Calculated properties

Task: estimate the GGA-PBEsol result for NaLi2F3 [P2/m].
Answer: minimum first-shell distance around Na 2.159 Å and distance from sodium to the furthest atom in its first coordination sphere 2.197 Å